DFT results

[PBE+D4] intermetallic BaAl4 (I4/mmm): DOS within ~0.4 eV of E_F = 0.283 states/eV per atom